Crystal & Case & Functional & Remark & Transition level above valence band of β-Ga2O3 (+7/-1) [eV] \\
\hline
C on O's site with added H near the interface of amorphous SiO2 on β-Ga2O3(-201) & 3.2 Å into the β-Ga2O3 from interface 1 & TASK & one site in one model; the passivant doesn't stay bonded at the defect; includes a wider rearrangement of the stack; an unsure charge correction; its depth differs with its charge; the same calculation in HSE06 missed its lab check & 2.16 \\